Experiment gives CdTe (F-43m) an electron affinity of 4.28 eV (p-type). At the AM05 level, a (10-10)-oriented wurtzite CdTe surface in P6₃mc, No. 186 (d_slab = 4.0 Å) shows an electron affinity of 3.5 eV.